Formula  Space group  System  Theory  Remark  Principal ²⁵Mg hyperfine value (smallest in size) [MHz]  Principal ²⁵Mg hyperfine value (middle in size) [MHz]  Principal ²⁵Mg hyperfine value (largest in size) [MHz]
MgO  Fm-3m  F on O's site next to Ga on Mg's site, charge +1, spin 1/2, about C4v symmetry, nucleus: Mg with 1 F at 1.95 Å and 5 O at 1.99 to 2.10 Å, 4.49 Å from the atom with the most spin  HSE06 hybrid DFT  this charge is never the stable one; the isotropic part lacks core polarization  -2.55  -2.55  -3.17